## AgAu4Ge (Amm2, No. 38)
r²SCAN results
Drude plasma energy ħΩ_p: 6.44 eV
√⟨v_F²⟩: 10.1 ×10⁵ m/s
ρ0λ product: 12.7 ×10⁻¹⁶ Ω m²
minimum plasma frequency: 5.95 eV
maximum plasma frequency: 7.05 eV
ρ × λ (best axis): 10.8 ×10⁻¹⁶ Ω m²

## Lu4Os7Ge6 (Im-3m, No. 229)
r²SCAN results
Drude plasma energy ħΩ_p: 2.50 eV
√⟨v_F²⟩: 2.08 ×10⁵ m/s
ρ0λ product: 18.9 ×10⁻¹⁶ Ω m²
spin polarization P of the electric current: -11 %

## Ba3AlS5 (I4/mcm, No. 140)
r²SCAN+rVV10 results
Drude plasma energy ħΩ_p: 1.12 eV
√⟨v_F²⟩: 1.30 ×10⁵ m/s
ρ0λ product: 54.7 ×10⁻¹⁶ Ω m²
minimum plasma frequency: 1.11 eV
maximum plasma frequency: 1.13 eV
ρ × λ (best axis): 53.5 ×10⁻¹⁶ Ω m²

## Ti6AuIn (Pm-3)
r²SCAN results
Drude plasma energy ħΩ_p: 1.99 eV
√⟨v_F²⟩: 1.60 ×10⁵ m/s
ρ0λ product: 21.5 ×10⁻¹⁶ Ω m²

## Ti8Al3 (C2/m, No. 12)
r²SCAN results
Drude plasma energy ħΩ_p: 1.74 eV
√⟨v_F²⟩: 1.71 ×10⁵ m/s
ρ0λ product: 30.3 ×10⁻¹⁶ Ω m²
minimum plasma frequency: 1.14 eV
maximum plasma frequency: 2.21 eV
ρ × λ (best axis): 19.9 ×10⁻¹⁶ Ω m²

## Na2BaCd2Sn2 (R-3m, No. 166)
r²SCAN results
Drude plasma energy ħΩ_p: 1.64 eV
√⟨v_F²⟩: 5.13 ×10⁵ m/s
ρ0λ product: 101 ×10⁻¹⁶ Ω m²
minimum plasma frequency: 1.26 eV
maximum plasma frequency: 1.80 eV
ρ × λ (best axis): 88.1 ×10⁻¹⁶ Ω m²

## TaPt (P4/mmm, No. 123)
r²SCAN results
Drude plasma energy ħΩ_p: 6.58 eV
√⟨v_F²⟩: 7.31 ×10⁵ m/s
ρ0λ product: 8.80 ×10⁻¹⁶ Ω m²
minimum plasma frequency: 6.23 eV
maximum plasma frequency: 6.74 eV
ρ × λ (best axis): 8.37 ×10⁻¹⁶ Ω m²

## Y2IrSb (Amm2, No. 38)
r²SCAN results
Drude plasma energy ħΩ_p: 2.28 eV
√⟨v_F²⟩: 3.77 ×10⁵ m/s
ρ0λ product: 38.7 ×10⁻¹⁶ Ω m²
minimum plasma frequency: 0.88 eV
maximum plasma frequency: 2.92 eV
ρ × λ (best axis): 25.4 ×10⁻¹⁶ Ω m²

## Hf3Pd2AuAl3 (P-62m, No. 189)
r²SCAN results
Drude plasma energy ħΩ_p: 2.92 eV
√⟨v_F²⟩: 3.62 ×10⁵ m/s
ρ0λ product: 22.4 ×10⁻¹⁶ Ω m²
minimum plasma frequency: 2.03 eV
maximum plasma frequency: 4.17 eV
ρ × λ (best axis): 11.0 ×10⁻¹⁶ Ω m²

## Pt2InGa3 (Pmc2_1, No. 26)
r²SCAN results
Drude plasma energy ħΩ_p: 5.53 eV
√⟨v_F²⟩: 7.66 ×10⁵ m/s
ρ0λ product: 13.3 ×10⁻¹⁶ Ω m²
minimum plasma frequency: 4.45 eV
maximum plasma frequency: 6.13 eV
ρ × λ (best axis): 11.2 ×10⁻¹⁶ Ω m²

## Ca7Al10 (R-3m, No. 166)
r²SCAN results
Drude plasma energy ħΩ_p: 2.64 eV
√⟨v_F²⟩: 4.71 ×10⁵ m/s
ρ0λ product: 35.1 ×10⁻¹⁶ Ω m²
minimum plasma frequency: 2.44 eV
maximum plasma frequency: 2.74 eV
ρ × λ (best axis): 33.2 ×10⁻¹⁶ Ω m²

## Ce2PdSi3 (P6/mmm, No. 191)
r²SCAN results
Drude plasma energy ħΩ_p: 1.78 eV
√⟨v_F²⟩: 2.12 ×10⁵ m/s
ρ0λ product: 39.7 ×10⁻¹⁶ Ω m²
minimum plasma frequency: 1.59 eV
maximum plasma frequency: 1.87 eV
ρ × λ (best axis): 36.7 ×10⁻¹⁶ Ω m²

## Mg2ZrZn (Pmmm)
r²SCAN results
Drude plasma energy ħΩ_p: 3.81 eV
√⟨v_F²⟩: 4.94 ×10⁵ m/s
ρ0λ product: 17.8 ×10⁻¹⁶ Ω m²
minimum plasma frequency: 2.90 eV
maximum plasma frequency: 4.89 eV
ρ × λ (best axis): 10.9 ×10⁻¹⁶ Ω m²

## Sc3RuGa3Sn2 (P-62m, No. 189)
r²SCAN results
Drude plasma energy ħΩ_p: 1.95 eV
√⟨v_F²⟩: 3.34 ×10⁵ m/s
ρ0λ product: 47.3 ×10⁻¹⁶ Ω m²
minimum plasma frequency: 1.67 eV
maximum plasma frequency: 2.08 eV
ρ × λ (best axis): 43.5 ×10⁻¹⁶ Ω m²

## KAuIn3 (I4mm, No. 107)
r²SCAN results
Drude plasma energy ħΩ_p: 5.39 eV
√⟨v_F²⟩: 8.33 ×10⁵ m/s
ρ0λ product: 14.8 ×10⁻¹⁶ Ω m²
minimum plasma frequency: 4.79 eV
maximum plasma frequency: 5.67 eV
ρ × λ (best axis): 13.1 ×10⁻¹⁶ Ω m²

## Fe4Ni15Ir (P4/mmm, No. 123)
r²SCAN results
Drude plasma energy ħΩ_p: 5.23 eV
√⟨v_F²⟩: 3.91 ×10⁵ m/s
ρ0λ product: 10.2 ×10⁻¹⁶ Ω m²
minimum plasma frequency: 4.85 eV
maximum plasma frequency: 5.41 eV
ρ × λ (best axis): 9.06 ×10⁻¹⁶ Ω m²

## Rb3CrCl7 (P4/mbm, No. 127)
r²SCAN+U+rVV10 results
Drude plasma energy ħΩ_p: 0.73 eV
√⟨v_F²⟩: 0.86 ×10⁵ m/s
ρ0λ product: 91.6 ×10⁻¹⁶ Ω m²
minimum plasma frequency: 0.66 eV
maximum plasma frequency: 0.85 eV
ρ × λ (best axis): 69.6 ×10⁻¹⁶ Ω m²

## LaCuAl5 (P4/mmm, No. 123)
r²SCAN results
Drude plasma energy ħΩ_p: 5.23 eV
√⟨v_F²⟩: 7.83 ×10⁵ m/s
ρ0λ product: 15.6 ×10⁻¹⁶ Ω m²
minimum plasma frequency: 4.31 eV
maximum plasma frequency: 5.63 eV
ρ × λ (best axis): 14.0 ×10⁻¹⁶ Ω m²

## Mg2Au3Zn4 (C2/m, No. 12)
r²SCAN results
Drude plasma energy ħΩ_p: 6.76 eV
√⟨v_F²⟩: 11.7 ×10⁵ m/s
ρ0λ product: 13.1 ×10⁻¹⁶ Ω m²
minimum plasma frequency: 6.06 eV
maximum plasma frequency: 7.34 eV
ρ × λ (best axis): 11.7 ×10⁻¹⁶ Ω m²

## ScZr2TiBi2 (I4mm)
r²SCAN results
Drude plasma energy ħΩ_p: 2.30 eV
√⟨v_F²⟩: 2.40 ×10⁵ m/s
ρ0λ product: 24.7 ×10⁻¹⁶ Ω m²
minimum plasma frequency: 1.26 eV
maximum plasma frequency: 2.67 eV
ρ × λ (best axis): 18.6 ×10⁻¹⁶ Ω m²

## SrFe4Sn6 (Fmm2, No. 42)
r²SCAN results
Drude plasma energy ħΩ_p: 3.25 eV
√⟨v_F²⟩: 4.74 ×10⁵ m/s
ρ0λ product: 25.2 ×10⁻¹⁶ Ω m²
minimum plasma frequency: 2.99 eV
maximum plasma frequency: 3.43 eV
ρ × λ (best axis): 23.3 ×10⁻¹⁶ Ω m²

## LaAu4Al8Si (I4/mmm, No. 139)
r²SCAN results
Drude plasma energy ħΩ_p: 4.20 eV
√⟨v_F²⟩: 7.37 ×10⁵ m/s
ρ0λ product: 22.3 ×10⁻¹⁶ Ω m²
minimum plasma frequency: 3.19 eV
maximum plasma frequency: 4.62 eV
ρ × λ (best axis): 18.6 ×10⁻¹⁶ Ω m²

## BaPt2GeSb (P21/m)
r²SCAN results
Drude plasma energy ħΩ_p: 4.31 eV
√⟨v_F²⟩: 6.06 ×10⁵ m/s
ρ0λ product: 16.9 ×10⁻¹⁶ Ω m²
minimum plasma frequency: 2.91 eV
maximum plasma frequency: 4.89 eV
ρ × λ (best axis): 13.0 ×10⁻¹⁶ Ω m²

## Y2Pt4Ga3 (Cmce, No. 64)
r²SCAN results
Drude plasma energy ħΩ_p: 3.43 eV
√⟨v_F²⟩: 4.24 ×10⁵ m/s
ρ0λ product: 18.8 ×10⁻¹⁶ Ω m²
minimum plasma frequency: 3.40 eV
maximum plasma frequency: 3.45 eV
ρ × λ (best axis): 18.2 ×10⁻¹⁶ Ω m²